Within r2SCAN+DMFT at 600 K with U = 9 eV and a fixed double counting, paramagnetic, with an assumed rate for phonons, Fe2Mn2PS3 in Amm2 (u: 9.0, double counting: fixed, bands: r2scan, kelvin: 600) is found to have a paramagnetic ρ_DMFT(600 K) of 467 μΩ·cm and a thermopower S (DMFT, PM phase, 600 K) of 10 μV K⁻¹.
WTiO5 in P-1 was studied in r2SCANh, where its magnetic moment per atom equals 0.00 μB per atom.
Within AMSET without the carriers' screening of phonons (r2SCAN's bands fitted to HSE06's, with spin-orbit coupling), InNaSb2 in P-421m (temperature: 600, bands: hse06, carriers: holes, doping: 19) is found to have a p-type carrier mobility at 600 K computed with AMSET of 119 cm² V⁻¹ s⁻¹, a μ_h (AMSET, 600 K, second-best axis) of 127 cm² V⁻¹ s⁻¹, a POP share of the total hole scattering rate at 600 K (pure crystal) of 95 %, an intrinsic hole–polar-phonon scattering rate at 600 K of 36.5 per ps, a μ_h (p = 10¹⁹ cm⁻³, 600 K, AMSET) of 93 cm² V⁻¹ s⁻¹ and an AMSET electrical conductivity at 600 K for a hole concentration of 10¹⁹ cm⁻³ of 149 S/cm.
Within a learned potential, at 300 K with vibrations, on a structure that the potential relaxed and DFT didn't, MgNa6Cl8 in Fm-3m is found to have a mean atomic volume at T = 300 K from a machine-learned force field with lattice vibrations of 23.45 Å³ per atom.